Calculated properties

Formula  Symmetry  System  Theory  Remark  Result  observed
Ge2 In1 Sb1 Se5  R3m  -  optB86b-vdW  doubtful: it includes the strain energy of another functional's geometry  energy of formation -0.3 eV per atom  -
Sc2In2S  R-3m  -1% uniaxial strain along [11-20]  DFT-r2SCAN  -  volume 22 Å³ per atom  -
Ru1 V1  Cmmm  -  SevenNet-l3i5 (machine-learned potential)  doubtful; without LO-TO splitting  top optical phonon 222 cm⁻¹  -
cubic boron phosphide  -  under +4.5% shear between [001] and [110]  GFN1-xTB (tight binding)  -  theoretical band gap 1.9 eV  unstrained BP (F-43m): band gap = 2.0 eV (298 K)
FeB  Cmcm  +2.4% biaxial strain in the (001) plane  DFT-PBEsol  -  lowest optical phonon at the zone centre (negative if imaginary) 217.1 cm⁻¹  -
Fe1 Ga1 Mg1  I4mm  -  DFT-HSE06  not the ground state; doubtful  energy of formation 0.0 eV per atom  -
Hg1 Mg1 S2  P4̄m2  uniaxial strain ∥ [100]: -3%, transverse dimensions constant  revM06  -  theoretical smallest direct gap 3.600 eV; energy relative to the unstrained cell 6.740 meV/atom; uniaxial stress, positive in tension -2.813 GPa  -
titanium arsenide (TiAs)  P6̄m2  -  HSE12s  -  density of states within about 0.2 eV of the Fermi level 0.201 states/eV per atom; spin polarisation near the Fermi level 28.21 %; largest spin moment on one atom 0.738 μB  -
Cs1 H2 Na1  R3m  -  PBEsol+D4  -  mean electron mass 0.40 electron masses  -
Si7 Sn5  Cm  -  DFT (LDA)  -  density of states within about 0.4 eV of the Fermi level 0.135 states/eV per atom  -
Ca1 O3 S1 Sr3  Pm3̄m  -  SG4  -  highest zone-centre vibration of the computed cell 355.7 cm⁻¹; Poisson's ratio (Hill average) 0.225; longitudinal speed of sound in a polycrystal 5.847 km/s; transverse speed of sound in a polycrystal 3.482 km/s; elastic Debye temperature 427.9 K  -
Hf5 Pt3  P4̄m2  +1% uniaxial strain parallel to [001]  DFT (LDA)  -  theoretical band gap 0.0 eV  -
Al5 As1 Sb4  R3m  at p = 3 GPa  PET-MAD-S 1.6 (machine-learned potential)  without LO-TO splitting  top optical phonon 372 cm⁻¹  -
Ag2 Nb5 O16 Ta1  P1  -  DFT-PBEsol  without LO-TO splitting  top optical phonon 873 cm⁻¹  -
Lu3 S8 Sc1  P1  -  DFT-PBEsol  -  energy of formation -1.7 eV per atom  -
Ga1 Ru3  I4/mmm  using the Mn₃Ga cell parameters  TASK  -  density of states within about 0.2 eV of the Fermi level 1.296 states/eV per atom; mean Fermi velocity 3.257 10⁵ m/s  -
Al1 O6 Pb2 Ta1  Fm3̄m  at p = 4.5 GPa  GAM  -  lowest optical phonon at the zone centre (negative if imaginary) 47.50 cm⁻¹  -
Au3 Cs1 Rb2 Sb2  R3̄m  -  PBEsol+D3  doubtful: it includes the strain energy of another functional's geometry  energy of formation -0.4 eV per atom  -
Cd3 S2 Te4 Zn3  Cm  -  TASK  -  theoretical band gap 1.4 eV  -
BaPdO3  P63mc  +1.2% uniaxial strain along [11-20]  r²SCAN+D3(BJ)-ATM+SOC  -  theoretical band gap 1.9 eV  -
Ca1 N1 Sb1 Y2  P4/mmm  -  SG4  -  theoretical band gap 0.0 eV  -
TaIr2Ga  P4/mmm  -  DFT-PBEsol  -  resistivity at 300 K 8 μΩ cm  -
B2 Co1 Ni1 Y1  I4̄m2  -  SevenNet-0 (machine-learned potential)  -  lowest optical phonon at the zone centre (negative if imaginary) 138.9 cm⁻¹  -
Cr1 Cu2 N1 Sc1  P4/mmm  -  GAM  doubtful: a reported test of magnetic order or of stability may not show what is said of it  largest spin moment on one atom 2.963 μB  -
trimolybdenum phosphide (Mo₃P)  Pm3̄n  -  DFT-HSE06  doubtful  density of states within about 0.2 eV of the Fermi level 0.493 states/eV per atom  -
Hg1 Mg1 Se1 Te1  R3m  -  PET-OMAD-S (machine-learned potential)  -  energy of formation -0.6 eV per atom  -
Cd1 Mg2 Se1 Te3 Zn1  Pmm2  -  DFT-PBEsol  doubtful  static permittivity 10  -
Ag1 Au5  P6̄2m  under +2.25% shear between [0001] and [112̄0]  DFT-HSE06  -  density of states within about 0.2 eV of the Fermi level 0.239 states/eV per atom; energy relative to the unstrained cell 0.750 meV/atom; shear stress 0.577 GPa  -
Ba1 Co1 F6  R3̄m  -  DFT-HSE06  without LO-TO splitting  top optical phonon 586 cm⁻¹  -
Co3 Pt2  R3̄m  -  MACE-MPA-0 (machine-learned potential)  -  energy of formation 0.0 eV per atom  -
Ga1 Ni1 Pd1 Ti1  F4̄3m  -  DFT-r2SCAN  -  elastic constant C44 69.07 GPa; Poisson's ratio (Hill average) 0.416  -
Ag1 Au3 Zn4  R3̄m  -  MACE-MPA-0 (machine-learned potential)  -  volume 16 Å³ per atom  -